DFT results

compound	space group	case	measured	functional	result
zinc-blende GaAs	F-43m	(110) surface, 16.0 Å film	surface energy 0.86 J/m² (zinc-blende, (110) face)	DFT (PBEsol)	E_surf 0.69 J m-2
BiSbSe2I2	Pmc21	sheet, 2 layers	-	r2SCAN+rVV10	ionization potential 6.27 eV
FePtNi	P3m1	(11-20) surface, 4.0 Å film	-	PET-OMat-S (machine-learned potential)	E_surf 2.12 J m-2
Cd2ZnSSe2	I-4m2, #119	(100) slab, 10.5 Å thick film	-	HSE06@PBE	ionization potential 6.29 eV
GeSi2	P3m1, #156	Al atom occupying a Si lattice site (next to 4 Si), 1-in-16 replacement	-	DFT (PBEsol)	energy of substitution 0.85 eV
rubidium graphite	P6/mmm, #191	(10-10) slab, 8.5 Å thick film	-	PW91	electronic density of states near the Fermi level (within about 0.2 eV) 0.467 states/eV per atom
KNbO3	Amm2	-	-	PBE0@PBE	computed energy gap 4.73 eV
W2RuIrO8	Cmm2, #35	neutral Ru antisite on the W site (site 2 of 2), supercell of 24 atoms	-	DFT (PBEsol)	average outward breathing displacement of the defect's nearest neighbours 0.045 Å; largest atomic shift in the host crystal 0.093 Å